- P2 S3 (Pnma, no. 62): PET-OMat-S+D3(BJ) (machine-learned potential) (remark: without LO-TO splitting) highest optical phonon frequency at Γ 521 cm-1
- Ca5PdCu4 (P4/mmm): PET-OMAD-S (machine-learned potential) (remark: without LO-TO splitting) highest optical phonon frequency at Γ 216 cm-1
- Hg1 Mg1 S3 Zn1 (P3m1, no. 156): DFT (PBEsol) (remark: without LO-TO splitting) highest optical phonon frequency at Γ 397 cm-1
- K1 Sb1 Se1 Te1 (R3m, no. 160): PET-MAD-S 1.6 (machine-learned potential) (remark: without LO-TO splitting) highest optical phonon frequency at Γ 164 cm-1
- Hf2Fe3Ni4 (C2/m): PET-OMat-S (machine-learned potential) (remark: without LO-TO splitting) highest optical phonon frequency at Γ 348 cm-1
- In3 Ni12 Sn1 (P4/mmm, no. 123): SevenNet-l3i5 (machine-learned potential) (remark: without LO-TO splitting) highest optical phonon frequency at Γ 241 cm-1
- Rb2CuPo2 (Ibam): PET-MAD-S 1.6 (machine-learned potential) (remark: without LO-TO splitting) highest optical phonon frequency at Γ 156 cm-1
- cubic Laves phase Au<sub>2</sub>Pb, -1% biaxial strain in the (001) plane: DFT (LDA) (remark: without LO-TO splitting) highest optical phonon frequency at Γ 224 cm-1